First-principles data

formula; symmetry; method; calculated band gap E_g [eV]
HgSe3TeZn3; Pmm2, #25; MN15-L; 1.0
In3BNSb3; R3m; DFT (r2SCAN); 0.0
Si9Sn; I-4, #82; hybrid DFT (HSE06); 1.1
Mg3Rh4Al; P4/mmm; r2SCAN+D3(BJ)-ATM+SOC; 0.0